{"formula": "rhombohedral Ba2LaSbO6", "sg": "R-3, rhombohedral", "case": "under biaxial strain of -0.5% in the (0001) plane", "xc": "PBEsol", "perpendicular strain ε_⊥ along the (0001) normal [%]": 0.546}
{"formula": "rhombohedral In3Al2N2As3", "sg": "R3m, rhombohedral", "case": "under biaxial strain of +2.4% in the (0001) plane", "xc": "r2SCAN", "perpendicular strain ε_⊥ along the (0001) normal [%]": -1.382}
{"formula": "trigonal Ga3AlSe3S", "sg": "P3m1, trigonal", "case": "under biaxial strain of +1.5% in the (0001) plane", "xc": "HSE06+D3", "perpendicular strain ε_⊥ along the (0001) normal [%]": -0.753}
{"formula": "hexagonal Zr4NiGaN2", "sg": "P-6m2, hexagonal", "case": "under biaxial strain of +0.75% in the (0001) plane", "xc": "r2SCAN", "perpendicular strain ε_⊥ along the (0001) normal [%]": -0.883}
{"formula": "Sb4S3", "sg": "R-3m", "case": "-2% biaxial strain in the (0001) plane", "xc": "r2SCAN+rVV10", "perpendicular strain ε_⊥ along the (0001) normal [%]": 4.359}
{"formula": "trigonal Nb2Re2S5Te3", "sg": "P3m1, trigonal", "case": "under biaxial strain of +2% in the (0001) plane", "xc": "r2SCAN+D3(BJ)", "perpendicular strain ε_⊥ along the (0001) normal [%]": -1.245}
{"formula": "trigonal HfZr3STe7", "sg": "P3m1, trigonal", "case": "under biaxial strain of +0.8% in the (0001) plane", "xc": "r2SCAN+D3(BJ)", "perpendicular strain ε_⊥ along the (0001) normal [%]": -0.405}
{"formula": "Cu2HfP2", "sg": "P-3m1", "case": "-0.5% biaxial strain in the (0001) plane", "xc": "r2SCAN", "perpendicular strain ε_⊥ along the (0001) normal [%]": 0.355}
{"formula": "trigonal Sn3Ge2Si", "sg": "P3m1, trigonal", "case": "under biaxial strain of +1.5% in the (0001) plane", "xc": "r2SCAN", "perpendicular strain ε_⊥ along the (0001) normal [%]": -0.759}
{"formula": "trigonal IrPt4Ag3", "sg": "P3m1, trigonal", "case": "under biaxial strain of +0.5% in the (0001) plane", "xc": "PBEsol", "perpendicular strain ε_⊥ along the (0001) normal [%]": -0.466}
{"formula": "HfNi6Ge6", "sg": "P6/mmm", "case": "+0.75% biaxial strain in the (0001) plane", "xc": "r2SCAN", "perpendicular strain ε_⊥ along the (0001) normal [%]": -0.392}
{"formula": "trigonal ZrTi2Pt3Si3", "sg": "P3m1, trigonal", "case": "under biaxial strain of +2% in the (0001) plane", "xc": "HSE06", "perpendicular strain ε_⊥ along the (0001) normal [%]": -1.442}